Formula; System; Method; Remark; Result
heterobilayer of SnSSe over ZrS2, stacked AbC CaB, with atomic planes S, Sn, Se from the bottom up in the upper layer; stacking listed bottom to top, anions in uppercase, layers strained to a common in-plane lattice constant; rev-vdW-DF2; not checked against measurements; electrostatic potential offset between vacuum plateaus (top minus bottom) 451.2 mV
bilayer of GaSe-type GaInSe2 (Se-In-Ga-Se from the bottom) on SnSe2 in AbC BaaB stacking; stacking listed bottom to top, anions in uppercase, layers strained to a common in-plane lattice constant; optB86b-vdW; not checked against measurements; "electrostatic potential offset between vacuum plateaus (top minus bottom) 253.5 mV; wavenumber of the rigid-layer shear mode 13.1 1/cm; interlayer breathing mode frequency in the rigid-layer approximation 24.4 1/cm"
ZrSSe (Se-Zr-S from the bottom) on SnSe2 bilayer midway between AbC AbC and AbC BcA stacking; stacking listed bottom to top, anions in uppercase, layers strained to a common in-plane lattice constant; HSE06-D3(BJ) on r2SCAN+rVV10 geometries; not checked against measurements; electrostatic potential offset between vacuum plateaus (top minus bottom) 75.2 mV
top-layer ZrSSe (Se-Zr-S from the bottom) over bottom-layer GaSe, AbbA CbA stacking; stacking listed bottom to top, anions in uppercase, layers strained to a common in-plane lattice constant; HSE06-D3(BJ) on r2SCAN+rVV10 geometries; not checked against measurements; electrostatic potential offset between vacuum plateaus (top minus bottom) 9.9 mV
bilayer of GaSe-type Ga2SSe (S-Ga-Ga-Se from the bottom) on H-MoTe2 in AbA BaaB stacking; stacking listed bottom to top, anions in uppercase, layers strained to a common in-plane lattice constant; HSE06-D3(BJ) on r2SCAN+rVV10 geometries; not checked against measurements; electrostatic potential offset between vacuum plateaus (top minus bottom) 238.6 mV
a parallel bilayer of MgBr2 on ZrSe2 in AbC CaB stacking; sites lettered from the bottom, anions in capitals, strained to a common lattice; HSE06-D3(BJ) on r2SCAN+rVV10 geometries; not checked against measurements; electrostatic potential offset between vacuum plateaus (top minus bottom) 81.5 mV
bilayer of GaSe-type Ga2SeTe (Se-Ga-Ga-Te from the bottom) midway between AbbA BccB and AbbA CaaC stacking; site order: bottom to top, uppercase = anion; optB86b-vdW; not checked against measurements; electrostatic potential offset between vacuum plateaus (top minus bottom) 667.1 mV
3-layer stack of α-In2Se3-type In2S3 (fourfold side up) in AcBbA BaCcB CbAaC stacking; site order: bottom to top, uppercase = anion; optB86b-vdW; "not checked against measurements; rough, as the gap is nearly or fully closed"; "electrostatic potential offset between vacuum plateaus (top minus bottom) 2822.8 mV; perpendicular 2D polarization P_⊥ (positive from bottom to top) 24.994 pC/m"